Calculated properties

Sn2TiZrTe8 in Cm by PET-OMAD-S (machine-learned potential) (remark: doubtful: it includes the strain energy of another functional's geometry) → E_f -0.5 eV per atom
Pb2SrF6 in Immm by SevenNet-l3i5+D3(BJ) (machine-learned potential) → E_f -3.0 eV per atom
LaIrGa3 in I4mm by PET-OMat-S (machine-learned potential) → E_f -0.7 eV per atom
Au6Rb4Cs2Sb3As in Pm by PET-MAD-S 1.6 (machine-learned potential) → E_f -0.6 eV per atom
Mg2Sc3Pd4 in P-3m1 by rev-vdW-DF2 (remark: doubtful: it includes the strain energy of another functional's geometry) → E_f -0.7 eV per atom
Bi2Sb6Te9S3 in Pm by DFT (r2SCAN) (remark: doubtful: it includes the strain energy of another functional's geometry) → E_f -0.2 eV per atom
IrSc2 in Fd-3m by DFT-LDA (remark: doubtful: it includes the strain energy of another functional's geometry) → E_f -0.8 eV per atom
ZrTi4 in I4/m by hybrid DFT (HSE06) (remark: doubtful: it includes the strain energy of another functional's geometry) → E_f 0.1 eV per atom
HfZrTiSe6 in P312 by r²SCAN+D3(BJ) → E_f -1.5 eV per atom
Ni2Cu4SnSb7 in Pm by SOGGA11 (remark: doubtful: it includes the strain energy of another functional's geometry) → E_f -0.1 eV per atom
V2TiMoO8 in Immm by DFT (PBEsol) → E_f -2.5 eV per atom
PtSCl2 in P-1 by rev-vdW-DF2 → E_f -0.5 eV per atom